First-principles data

1. orthorhombic Al1 S5 Sc1 Sr2 (Cmc2_1), negative charge carriers (e⁻): r2SCAN + SOC Seebeck coefficient at 600 K (doping 1e+18 per cm³) -567 μV/K, Seebeck coefficient at 600 K (doping 1e+19 per cm³) -370 μV/K, Seebeck coefficient at 600 K (doping 1e+20 per cm³) -183 μV/K, Seebeck coefficient at 600 K (doping 1e+21 per cm³) -37 μV/K
2. rhombohedral Cu1 Rh1 S2 (R-3m), negative charge carriers (e⁻): HSE06 + SOC Seebeck coefficient at 600 K (doping 1e+18 per cm³) -616 μV/K, Seebeck coefficient at 600 K (doping 1e+19 per cm³) -419 μV/K, Seebeck coefficient at 600 K (doping 1e+20 per cm³) -228 μV/K, Seebeck coefficient at 600 K (doping 1e+21 per cm³) -90 μV/K
3. SrCdGe (Pnma), holes: HSE06 + SOC Seebeck coefficient at 600 K (doping 1e+18 per cm³) -40 μV/K, Seebeck coefficient at 600 K (doping 1e+19 per cm³) -37 μV/K, Seebeck coefficient at 600 K (doping 1e+20 per cm³) -5 μV/K, Seebeck coefficient at 600 K (doping 1e+21 per cm³) 39 μV/K
4. orthorhombic In1 Sc1 Se3 (Cmc2_1), negative charge carriers (e⁻): HSE06 + SOC Seebeck coefficient at 600 K (doping 1e+18 per cm³) -606 μV/K, Seebeck coefficient at 600 K (doping 1e+19 per cm³) -408 μV/K, Seebeck coefficient at 600 K (doping 1e+20 per cm³) -211 μV/K, Seebeck coefficient at 600 K (doping 1e+21 per cm³) -48 μV/K